Calculated properties

formula	case	method	remark	result
Mn in place of one Ru atom 2.1 Å below the Ru(0001) surface	-	BEEF-vdW on rescaled rev-vdW-DF2 geometries	the same calculation in rev-vdW-DF2 missed its lab check on pure metals	substitution energy (Mn taken from a free Mn atom, Ru returned to solid Ru) -3.49 eV; segregation energy (from the like site 4.2 Å deep, negative if this site is favored) -0.21 eV
gaseous RuBr(CO)3⁺	singlet, cation of: bromotricarbonylruthenium	ωB97X-D3(BJ)	-	Ru-Br distance 2.322 Å; shortest Ru-C distance (center to ligand) 1.868 Å; longest Ru-C distance (center to ligand) 1.975 Å; smallest Br-Ru-C angle 102 degrees; largest Br-Ru-C angle 162 degrees; smallest C-Ru-C angle 90 degrees
gas-phase dissociative electron attachment e⁻ + SiH3(tBu) → SiH3 + tBu⁻	-	r2SCAN-D4//ωB97X-D3(BJ)	not checked against measurements	thermochemical threshold energy at 0 K 3.17 eV
Ta in place of one Si atom 3.1 Å below the Ni-terminated δ-Ni2Si(100) surface	axes b < a < c	RPBE on rescaled rev-vdW-DF2 geometries	the same calculation in rev-vdW-DF2 missed its lab check on pure metals; the clean slab may be magnetic	substitution energy (Ta taken from solid Ta, Si returned to solid Si) 1.55 eV
amorphous InGaZnO4 of low density (5.53 g/cm³)	O atom (bonded to 2 Ga and 1 Zn; 3.80 Å from the defect) at an O vacancy holding two H (charge +2; as one H on metal and a hydroxyl; the missing O was bonded to 2 In and 2 Zn; nearest metals In at 1.9 Å, In at 2.1 Å, Zn at 2.4 Å, Zn at 3.1 Å and Ga at 3.6 Å)	r2SCAN	such values missed their lab check; a learned potential made the glass	quadrupole coupling C_Q of ¹⁷O 5.19 MHz; field-gradient asymmetry η 0.38
amorphous multicomponent oxide with In, Ga and Zn cations in a mole ratio of 3:1:1	O atom (bonded to 3 Ga; 1.79 Å from the defect) at interstitial H (charge -1; as a hydroxyl; nearest metals Zn at 2.3 Å, Zn at 2.4 Å, Ga at 2.5 Å, Ga at 2.6 Å and In at 2.6 Å)	HSE06 on r2SCAN geometries	such values missed their lab check; a learned potential made the glass; it may ionize in a larger cell; metals trap two of the electrons, and in HSE06 such forms are almost never as stable as charge +1	quadrupole coupling C_Q of ¹⁷O 4.78 MHz
theta-Al₂O₃	complex formed by a Mg substitutional on Al and the H interstitial, in its lowest form at each charge	HSE06	the pair may not be bound; not checked against measurements	transition level above valence band (0/-2) 4.98 eV; pressure coefficient of the transition level's height above the valence band (0/-2) 15 meV/GPa; pressure coefficient of the transition level's depth below the conduction band (0/-2) 31 meV/GPa
otherwise H-terminated 4H-SiC(0001)	reaction SiH2(g) + CH3* → CH2(SiH3)* (insertion in a surface bond) at a surface Si atom, a neighbouring Si bears H, 0.98 nm² cell	transition-state theory on rev-vdW-DF2//r2SCAN+rVV10	not checked against measurements; a structure isn't fully relaxed	log10 of the rate of crossing the barrier in s⁻¹ (from the gas at 1 Torr, per free site, 1100 °C) 0.9; log10 of the rate of crossing the barrier in s⁻¹ (from the gas at 1 Torr, per free site, 1350 °C) 1.2; log10 of the rate of crossing the barrier in s⁻¹ (from the gas at 1 Torr, per free site, 1600 °C) 1.5
decomposition of chemisorbed or physisorbed Ti(NH)Br₃ to surface-bound TiNBr₃ and H on N/Ti-terminated TiN(100)	-	optB88-vdW//rev-vdW-DF2	the same calculation in rev-vdW-DF2 missed its lab check	activation barrier from the adsorbed reactant 1.61 eV
otherwise hydrogen-terminated Ge(001) 2x1 surface	reaction SiH3* → SiH* + H2(g) (elimination from an adsorbed fragment; the group's H leaves with one of its own H atoms) at the two atoms of one dimer (Ge-SiH3 and Ge-H), 2.56 nm² cell	RPBE//r2SCAN+rVV10	not checked against measurements	activation barrier 2.11 eV; reverse barrier (from the adsorbed products) 0.37 eV
a-SiO₂ slab with 4.1 surface OH per nm²	reaction O-H* + RuO4 → O-RuO3(OH)* at a full inhibitor layer of CF3COOH (bound by CF3COOH + OH* → C2O2F3* + H2O; 3.4 per nm²), 1.45 nm² cell, gas at 10 Pa	transition-state theory on rev-vdW-DF2//r2SCAN+rVV10	not checked against measurements; one patch of a glass that a learned potential made; the slab has a lower form; with estimated vibrations	Arrhenius activation energy of the reaction from the adsorbed state (250 °C) 1.74 eV; log10 of the rate constant of the reaction from the adsorbed state in s⁻¹ (250 °C) -5.6; log10 of the reverse rate constant in s⁻¹ (250 °C) 12.8; log10 of the forward rate per site in s⁻¹, ignoring the reverse reaction (250 °C) -14.7
Ti-site Cu in amorphous TiN	mean over sites	PBEsol on r2SCAN geometries	not checked against measurements; a learned potential made the glass; only 2 sites gave a value; sites were chosen for an easy hop of the host's atom	barrier to hop into a neighbouring Ti vacancy 0.22 eV; activation energy of the vacancy hop relative to Ti's own (barrier difference less binding) -0.92 eV